First-principles data

1. otherwise H-covered Si(110), band of the Si-H stretch of SiH bonded to two Cl and Ge (one mode per cell) at the reacting site after the step SiH2Cl2(g) → SiHCl2* + H* (at two bonded surface atoms (bare Ge and bare Ge)), 1.3 nm² cell: r2SCAN+rVV10 (remark: the product may have lower forms) harm. freq. 2248 1/cm, Morse estimate of the anharmonic vibrational wave number 2168 1/cm, vibrational wavenumber in the harmonic approximation with hydrogen exchanged for deuterium 1618 1/cm
2. bare m-HfO2(-111) surface, C atom (bonded to 2 H, C and Zn, and to Hf of the surface) of intact adsorbed ZnEt2, coverage = 0.76/nm2: r2SCAN+rVV10 bonded C–H distance 1.10 Å, carbon–carbon bond length 1.53 Å, bonded C–Zn distance 2.03 Å, length of the C-Hf bond to the substrate 2.76 Å, perpendicular height above the outermost heavy atom of the adsorbate-free substrate 1.8 Å
3. Al(N(CH3)2)2F* → Al(N(CH3)2)F* + N(CH3)2* on the Al-terminated Al3Ti(110) surface: harmonic transition-state theory on rev-vdW-DF2 (remark: this method missed its lab check on barriers) 200 °C forward rate constant, log10(k/s⁻¹) 3.9, 300 °C forward rate constant, log10(k/s⁻¹) 5.6, 400 °C forward rate constant, log10(k/s⁻¹) 6.8, log10 of the reverse rate coefficient in s⁻¹ per surface site at 300 °C, for unit coverages of the reacting species 5.9, log10 of the reaction probability per incident gas molecule at 300 °C 0.0
4. CH3CN* on Co(0001): RPBE//rev-vdW-DF2 (remark: the same calculation in rev-vdW-DF2 missed its lab check) ΔE_ads (negative for stable adsorption) -0.71 eV, energy of formation from CH4(g), NH3(g) and H2(g) 2.78 eV
5. Zr9Ni11 in I4/m, r2SCAN structure: hybrid DFT (HSE06) product of bulk resistivity and electron mean free path for current along a, with constant mean free path 28.4 ×10⁻¹⁶ Ω m², ρ₀λ product along c (constant mean free path approximation) 28.9 ×10⁻¹⁶ Ω m², resistivity times electron mean free path (same λ for all states, from the directional mean of the conductivity) 28.6 ×10⁻¹⁶ Ω m²
6. gas-phase dissociative ionization e⁻ + GeCl2(OiPr) → GeCl(OiPr) + Cl⁺ + 2 e⁻: ωB97M-V//ωB97X-D3(BJ) (remark: not checked against measurements) thermochemical reaction threshold ΔE(0 K) 14.79 eV
7. RhCp(CO)2 adsorbed on Rh(111) precovered with 5.1 O per nm², 1.57 nm² cell: optB88-vdW//rev-vdW-DF2 (remark: the same calculation in rev-vdW-DF2 missed its lab check on clean surfaces) ΔE_ads (negative for stable adsorption) -2.78 eV
8. gaseous AuCl(CNMe), name: chloro(methyl isocyanide)gold: B2GP-PLYP-D3(BJ)//ωB97X-D3(BJ) (remark: not checked against measurements) vertical ionisation energy (VIE) 9.35 eV, adiabatic ionization potential 9.32 eV, adiabatic electron affinity EA_ad 0.50 eV, anion VDE 1.86 eV